First-principles data

* distorted cubic TaN(100) without adsorbates, surface Ta atom (bonded to 5 N, and to N of the adsorbate; 0.5 Å below the adsorbate-free surface's top heavy atom) beside reacted SiMe3(NHSiMe3) (split into C3H10NSi (on Ta) and C3H9Si (on Ta)), surface coverage 0.65 nm⁻²: RPBE ΔSCF on r2SCAN+rVV10 geometries (remark: its lab check passed, but had no case like this; the thin slab distorts; the surface is metastable, as it has a lower form; the slab is probably too thin, so it may be 0.4 eV off; other products may be lower) XPS chemical shift of Ta 4f7/2 from the substrate component 0.01 eV